Q: What does r2SCAN+rVV10 give for LiScU2O4Cl8 (C2)?
A: The volume is 23.2 Å³/atom.

Q: What does r2SCAN give for the neutral point defect Vac_{N} in Li2MgHf2N4 (P3m1)?
A: The change of the net moment by a vacancy is 0.00 μB.

Q: What does r2SCAN give for AgAu2Sc6Ga3O15 (Cm)?
A: The volume is 12.3 Å³/atom.

Task: estimate the r2SCAN+rVV10 result for a (010) slab of Na4TeO5 (P-1).
Answer: surface energy 0.83 J/m2

Task: estimate the HSE06 result for SrGa2O4 (strontium gallate) (P21/c).
Answer: theoretical least direct gap 4.92 eV, theoretical band gap with spin-orbit coupling 4.92 eV, density 4.77 g/cm³ and energy above competing phases -12 meV/atom
Measurements on SrGa2O4 (phase not stated) find an optical gap of 4.7 eV (optical absorption).

Q: What does r2SCAN+rVV10 give for Li3Zn4GaAl2Si10S10 (C2/m)?
A: The bulk modulus is 68 GPa.

Task: estimate the r2SCAN result for ErBO3 (erbium orthoborate) (C2/c) (remark: 4f moments left out).
Answer: net moment 0.00 μB/atom

Q: What does r2SCAN give for a (111) slab of ZrZnGa2 (P42/mmc)?
A: The work function is 4.14 eV.

Task: estimate the r2SCAN+rVV10 result for CsC7Bi3 (Pc).
Answer: theoretical band gap 0.00 eV

Q: What does r2SCAN+rVV10 give for AgCuZrTe3 (C2/m)?
A: The bulk modulus is 43 GPa.

Task: estimate the r2SCAN result for Na2CuN (P-3m1).
Answer: energy of formation -0.03 eV/atom

Q: What does r2SCAN give for Lu5CdSc5SiO18 (Pc)?
A: The shear modulus is 74 GPa and the Young's modulus is 194 GPa.

Task: estimate the r2SCAN result for a (012) slab of MgZn7Sc4Ti8Ta4O40 (P2).
Answer: surface energy 0.92 J/m2

Task: estimate the r2SCAN+rVV10 result for Zn3WO6 (R-3).
Answer: density 7.24 g/cm³, energy above competing phases 96 meV/atom and cohesive energy 4.93 eV/atom

Q: What does r2SCAN give for CsK2Bi2Ta3O12 (C2/m)?
A: The shear modulus is 23 GPa and the Young's modulus is 60 GPa.

Task: estimate the the study of doping limits (r2SCAN+rVV10, against HSE06's band edges) result for TaNF2 (Pnma).
Answer: p-type doping limit above the valence-band top 2.20 eV and n-type doping limit below the conduction-band bottom 0.08 eV